We ran r2SCAN+U on magnesium fluoride in Fd-3m and found that its total magnetic moment per atom is 0.00 μB per atom.
When Ba2ZnOsO6 in Fm-3m is calculated with r²SCAN, the cell volume per atom is 13.2 Å^3/atom.
When Li2CuPO4 in Pmn2_1 is calculated with r²SCAN, the high-frequency dielectric constant ε∞ (r2SCAN) is 3.03.
When CsMgScSe2S in Cmcm is calculated with r2SCAN+rVV10, the formation energy from the elements is -1.79 eV per atom.
When Zr2WFe3 in P6_3/mmc is calculated with GGA-PBE, the total magnetic moment per atom is 0.00 μB per atom.
When Zr6FeSn2 in P-62m is calculated with r²SCAN, the formation energy from the elements is -0.38 eV per atom.
When NiReF6 in R-3 is calculated with r2SCAN+U, the largest atom-resolved magnetic moment is 1.74 Bohr magnetons, the μ0M is 0.12 T and the energy by which FM order is favored over the best competing order is -39 meV per magnetic atom.
When LiSb(BO3)2 in R-3 is calculated with r²SCAN, the total magnetic moment per atom is 0.00 μB per atom.